Computed values

Crystal	Symmetry	System	Functional	Distance from the Co atom to its nearest neighbour, P (charge +2) [Å]	Distance from the Co atom to its nearest neighbour, P (charge +1) [Å]
InAl3P4	P-43m	interstitial Co, an ordered alloy	r²SCAN	2.33	2.34